Compound  Space group  Case  Theory  Result
tetragonal Fe₂Co₃Au₃  P4̄m2, #115  -  SevenNet-0 (machine-learned potential)  lowest q = 0 optical phonon frequency ν_opt (minus sign if imaginary) 41.39 cm^-1
rhombohedral chromium(III) selenide  R3̄, #148  uniaxially strained by +0.75% along [0001]  DFT-LDA  computed E_gap 0.00 eV